AlMe2Cl adsorbed on a free monolayer of MoS2, adsorbed without dissociation, 0.72/nm² by r2SCAN+rVV10 -> shortest bond length between an Al atom of the adsorbate and an S atom of the surface 2.73 angstrom, largest Al-Cl bond length change upon adsorption 0.027 angstrom, largest Al-C bond length change upon adsorption 0.010 angstrom